Calculated properties

Calculations on the gas-phase dissociative ionization e⁻ + BMe2Cl → BMeCl + CH3⁺ + 2 e⁻ with PBE0-D3(BJ)//ωB97X-D3(BJ) (remark: not checked against measurements) yield a thermochemical threshold energy at 0 K of 14.35 eV.